Calculated properties

* SrPd2Al [P63/mmc], neutral Al vacancy, 32-atom cell, from the pure elements: hybrid DFT (HSE06) (remark: doubtful: it includes the strain energy of another functional's geometry) E_form 2.46 eV
* natisite-type TiNa2GeO5, neutral O vacancy (V_O) (1-fold site), pure-element reservoirs, 36-atom supercell: SevenNet-0 (machine-learned potential) E_form 5.38 eV
* Ti3WSi8 [C222], neutral Si vacancy (next to 5 Si, 4 Ti and 1 W), 24-atom cell, from the pure elements: hybrid DFT (HSE06) (remark: doubtful: it includes the strain energy of another functional's geometry) E_form 2.10 eV
* cesium titanium telluride CsTiTe2 [C2/c], neutral antisite Te on the Ti sublattice (Te_Ti), pure-element reservoirs, 32-atom supercell: DFT-PBEsol E_form 1.88 eV
* VPt6Pd intermetallic [P4/mmm], neutral Pt vacancy (Vac_Pt) (next to 2 Pd, 8 Pt and 2 V), pure-element reservoirs, 32-atom supercell: hybrid DFT (HSE06) (remark: doubtful: it includes the strain energy of another functional's geometry) E_form 1.51 eV
* Y6Se2S3 [P-1], neutral Y vacancy (V_Y) (next to 3 S and 3 Se), pure-element reservoirs, 33-atom supercell: DFT-PBEsol (remark: doubtful: it relaxed to a cell whose proportions differ from the given one's by over 8%) E_form 1.83 eV
* sodium lead cadmium chloride Na2PbCdCl6 [R3], neutral antisite Pb on the Na sublattice (Pb_Na) (site 2 of 2), pure-element reservoirs, 30-atom supercell: DFT (r2SCAN) E_form 3.72 eV
* tantalum vanadium nitride Ta2VN3 [P-6m2], neutral B interstitial (B_i), pure-element reservoirs, 24-atom supercell: DFT (r2SCAN) E_form 5.68 eV
* Si2C3 [Cm], neutral Si vacancy (V_Si) (site 4 of 4), 50-atom cell, Si-rich growth conditions: revTPSS (remark: doubtful: it includes the strain energy of another functional's geometry) E_form 4.87 eV
* Zr4SiC2 [P2_1/m], neutral Si vacancy (V_Si), pure-element reservoirs, 28-atom supercell: PET-OMat-S (machine-learned potential) E_form 2.61 eV
* barium iridium oxide Ba2IrO4 [P4/mmm], neutral Ba vacancy (V_Ba), pure-element reservoirs, 28-atom supercell: DFT (LDA) (remark: not the ground state; doubtful: it includes the strain energy of another functional's geometry) E_form 6.45 eV
* Y2Pt9Ag intermetallic [P4/mmm], neutral Pt vacancy (V_Pt) (site 4 of 4), pure-element reservoirs, 24-atom supercell: rev-vdW-DF2 (remark: doubtful: it includes the strain energy of another functional's geometry) E_form 1.25 eV
* yttrium silver sulfide YAgS2 [Pnma], neutral Y vacancy (V_Y), pure-element reservoirs, 32-atom supercell: DFT (r2SCAN) E_form 8.63 eV
* UCu2As2 [P-3m1], neutral As-on-Cu antisite, 30-atom cell, from the pure elements: DFT-PBEsol E_form 1.53 eV
* scandium indium aluminum nitride Sc6InAlN8 [Cm], neutral Sc vacancy (V_Sc) (site 4 of 6), pure-element reservoirs, 32-atom supercell: hybrid DFT (HSE06) (remark: doubtful: it includes the strain energy of another functional's geometry) E_form 11.08 eV
* Ag3Al5 intermetallic [P2/m], neutral antisite Ag on the Al sublattice (Ag_Al) (next to 4 Ag and 8 Al), 32-atom cell, Ag-rich growth conditions: PET-MAD-S 1.6 (machine-learned potential) E_form -0.01 eV
* NiCu7 intermetallic [P2/m], neutral Cu vacancy (V_Cu) (site 4 of 5), 32-atom cell, Ni-rich growth conditions: hybrid DFT (HSE06) (remark: doubtful: it includes the strain energy of another functional's geometry) E_form 1.08 eV
* NbWMo2 intermetallic [P4/mmm], neutral antisite Mo on the W sublattice (Mo_W), pure-element reservoirs, 32-atom supercell: PET-OMAD-S (machine-learned potential) E_form 0.04 eV
* Mg5LaAg4 intermetallic [P4/mmm], neutral interstitial Ag (Ag_i), pure-element reservoirs, 40-atom supercell: MS-PBEl (remark: doubtful: it includes the strain energy of another functional's geometry) E_form 0.69 eV
* SrZnGa2Sn intermetallic [Imm2], neutral interstitial Sn (Sn_i), pure-element reservoirs, 25-atom supercell: DFT (r2SCAN) E_form 3.33 eV
* calcium copper aluminum sulfide CaCu2AlS4 [I-42m], neutral antisite S on the Al sublattice (S_Al), pure-element reservoirs, 32-atom supercell: vdW-DF3-opt2 (remark: doubtful: it includes the strain energy of another functional's geometry) E_form 4.31 eV
* scandium gallium nitride Sc7GaN8 [C2/m], neutral Sc vacancy (V_Sc) (site 2 of 4), pure-element reservoirs, 32-atom supercell: DFT-PBEsol (remark: doubtful) E_form 9.59 eV
* CoAuIn3 intermetallic [P3m1], neutral antisite Co on the In sublattice (Co_In) (8-fold site), pure-element reservoirs, 30-atom supercell: DFT-PBEsol E_form 1.85 eV
* copper silicide Cu2Si [P-62m], neutral H interstitial (H_i), 27-atom cell, Cu-rich growth conditions: DFT (LDA) (remark: doubtful: it includes the strain energy of another functional's geometry) E_form 1.08 eV
* sodium nickel oxide Na2NiO2 [Cmc2_1], neutral O vacancy (V_O) (6-fold site), pure-element reservoirs, 30-atom supercell: BLYP (remark: doubtful: it includes the strain energy of another functional's geometry) E_form 3.63 eV
* Zn7CdSe2Te6 [Pmm2], neutral Zn vacancy (V_Zn) (site 4 of 5), pure-element reservoirs, 32-atom supercell: PET-OMat-S (machine-learned potential) E_form 2.24 eV
* AuCu2GaS4 [I-42m], neutral S-on-Au antisite, 32-atom cell, from the pure elements: r2SCAN+SOC (remark: doubtful: it includes the strain energy of another functional's geometry) E_form 1.37 eV
* tin germanide SnGe11 [P31m], neutral Ge vacancy (V_Ge) (site 3 of 5), 36-atom cell, Ge-rich growth conditions: DFT-PBEsol E_form 1.85 eV
* MgCdZnSe3 [P63mc], neutral Zn-on-Cd antisite, 36-atom cell, from the pure elements: DFT (r2SCAN) E_form -0.22 eV
* Pb4S3Te [Cm], neutral S vacancy (V_S) (4-fold site), pure-element reservoirs, 32-atom supercell: hybrid DFT (HSE06) (remark: doubtful: it includes the strain energy of another functional's geometry) E_form 2.13 eV
* Cd2Zn5Te7 [R3m], neutral Cd vacancy (site 1 of 2), 42-atom cell, from the pure elements: PET-MAD-S 1.6 (machine-learned potential) E_form 2.22 eV
* PdO2F2 [P-1], neutral F vacancy (V_F) (site 2 of 2), pure-element reservoirs, 30-atom supercell: rMS-RPBEl (remark: doubtful: it includes the strain energy of another functional's geometry) E_form 2.48 eV